{"compound": "V5Mo4Rh intermetallic", "space_group": "P4/mmm, no. 123", "system": "(110) surface, 4.3-Å-thick slab", "method": "MACE-MPA-0 (machine-learned potential)", "surface energy [J/m2]": 2.40}
{"compound": "Ti2V2Mn intermetallic", "space_group": "I4/mmm, no. 139", "system": "(110) surface, 8.5-Å-thick slab", "method": "DFT-PBEsol", "density of states within about 0.2 eV of the Fermi level [states/eV per atom]": 1.542}
{"compound": "KAuSe (potassium gold selenide)", "space_group": "Cmcm, no. 63", "system": "(010) surface, 16.3-Å-thick slab", "method": "r²SCAN+D3(BJ)", "remark": "doubtful: it includes the strain energy of another functional's geometry", "surface energy [J/m2]": 0.33}
{"compound": "Cr3Si-type Nb3Pt", "system": "Sr on the Nb site, 1 in every 24 substituted", "method": "DFT-r2SCAN", "density of states within about 0.4 eV of the Fermi level [states/eV per atom]": 0.921}
{"compound": "KNa2BiBr6 (potassium sodium bismuth bromide)", "space_group": "R3, no. 146", "system": "Li on the Na site (site 2 of 2), 1 in every 6 substituted", "method": "PBEsol+D3", "remark": "doubtful: it includes the strain energy of another functional's geometry", "substitution energy [eV]": 0.10}
{"compound": "InGaSe3 (indium gallium selenide)", "space_group": "P21/m, no. 11", "system": "two-dimensional crystal, 2-layer-thick film", "method": "HSE06+D3(BJ)", "calculated smallest direct gap [eV]": 1.949}
{"compound": "In5NAs4", "space_group": "Imm2", "method": "DFT-r2SCAN", "density of states within about 0.4 eV of the Fermi level [states/eV per atom]": 0.039}
{"compound": "K2CdGeSe4", "space_group": "I-4", "system": "(100) surface, 3.8 Å film", "method": "DFT-HSE06", "ionization potential [eV]": 5.71}